Calculated properties

Ta2O5 (Pmm2), -1% uniaxial strain along [100]
functional: DFT (PBE)
mean electron effective mass: 0.57 electron masses

Ga4As3P (Cm), -1% biaxial strain in the (001) plane
functional: DFT-LDA
mean electron effective mass: 0.10 electron masses
experiment: GaP0.25As0.75 (alloy, F-43m): electron mass 0.15 m_e (5.7e+18 carriers per cm³, 300 K, n-type, reflectivity and Faraday rotation)